* Cd5S2SeTe2 in R3m: AK13 hole mass (harmonic mean over directions) 0.475 m_e
* InGa3AlN5 in Imm2: DFT (r2SCAN) hole mass (harmonic mean over directions) 0.445 m_e